According to GGA-PBEsol, a Ni substitutional on Be (NiBe) in antifluorite diberyllium boride [Fm-3m] (1 out of 32) (remark: doubtful: it includes the strain energy of another functional's geometry) has a substitution energy of -0.4 eV.
At the SCAN level, the (0001) surface of hexagonal molybdenum disilicide (6.6 Å thin film) shows a work function of 4.2 eV. As measured, MoSi2 (I4/mmm) has a work function of 4.5 eV.
According to PBEsol+D3(BJ), the (010) surface of Ga2AlAs2Sb [Imm2] (8.3 Å film) has an electron affinity of 4.1 eV.
According to GGA-PBEsol, the (11-20) surface of In2NP [P3m1] (9.5 Å thin film) has a surface energy of 0.4 J/m2.
According to PET-OMAD-S (machine-learned potential), the (010) surface of Bi3SbSeTe5 [Cm] (4.3 Å film) has a surface energy of 0.3 J/m2.
At the DFT-LDA level, In4SbP3 [P-43m] shows a calculated gap between filled and empty levels of 0.000 eV.
At the GGA-PBEsol level, θ-TaN [P-6m2] shows a density of states within about 0.4 eV of the Fermi level of 0.057 states/eV per atom.
According to GGA-PBEsol, a two-dimensional (2D) nanosheet of PbBi2Te4 has a hole mass (harmonic mean over directions) of 0.246 m_e.
According to mBJ, a N substitutional on O (NO) (site 3 of 3) in CdMg4O5 [I-4m2] (N doping level: 10%) has a net spin moment of the cell of 1 μB and a largest spin moment on one atom of 0.556 μB.
At the PBE+D3(BJ) level, the (0001) surface of BaPb3 [R-3m] (5.7 Å thin film) shows a work function of 2.7 eV.
At the HSE06@PBE level, tetragonal gamma-lithium aluminate shows a calculated smallest direct gap of 6.319 eV.
At the revPBE level, the (110) surface of LaB5P [P4mm] (5.9 Å thin film) shows a density of states within about 0.2 eV of the Fermi level of 0.352 states/eV per atom.